Computed values

Crystal, Case, Method, Remark, Result
amorphous InGaZnO4 (cooled at 3 K/ps), "O atom (bonded to 2 In, 1 Ga and 1 Zn; 2.81 Å from the defect) at interstitial H (charge -1; as H on metal; nearest metals Zn at 1.6 Å, Zn at 1.9 Å, In at 2.5 Å, Zn at 2.7 Å and In at 2.8 Å)", HSE06 on r2SCAN geometries, "such values missed their lab check; a learned potential made the glass; usually not the lowest form at this charge; includes a lasting rearrangement of the glass; the sign means little, as η is near 1", C_Q (e²qQ/h) of ¹⁷O 1.68 MHz
"PH3 on the Si(100)-(2×1):F surface, one F on every dimer atom", 0.85 intact molecules per nm², r2SCAN+rVV10, -, "surface deformation energy 0.06 eV; molecular deformation energy on adsorption 0.02 eV; adsorbate-slab interaction energy, excluding deformation energies -0.42 eV; nonlocal vdW term of the adsorption energy -0.15 eV; zero-point energy change upon adsorption (ΔZPE) 0.06 eV; top harmonic vibrational wavenumber of the adsorbate 2444 cm⁻¹"
aqueous-phase Si–F hydrolysis of Si(OH)2F-F by H2O, "3 additional explicit water molecules, pure water, associative mechanism", DLPNO-CCSD(T)/CBS//B3LYP-D4 plus ωB97M-V/SMD solvation, this method missed its lab check; the change with temperature is unreliable, common logarithm of the transition-state theory (TST) rate per bond per second in pure water at 80 °C 2.6; common logarithm of the transition-state theory (TST) rate per bond per second in pure water at 160 °C 2.9
the aqueous cleavage of the Si-C bond of Si(OH)3-CH2SiH3 (a cluster model of SiC or SiCO) by HF, "2 further explicit waters, etchant at 1 mol/L, dissociative path", r2SCAN-D4/SMD//B3LYP-D4, this method missed its lab check, "Gibbs free energy of the reactant complex relative to the separated reactants at 25 °C 12.7 kJ/mol; Gibbs energy of the first transition state relative to the separated reactants (Si-C breaks and 2 H transfers, 25 °C) 139.8 kJ/mol; ΔG(separated reactants → intermediate) for bond cleavage without replacement at 25 °C 100.8 kJ/mol; relative Gibbs energy of TS2 at 25 °C (forming Si–F bond, 2 H transfers, separated reactants = 0) 126.2 kJ/mol; Gibbs free energy change from the separated reactants to the product complex at 25 °C -90.8 kJ/mol"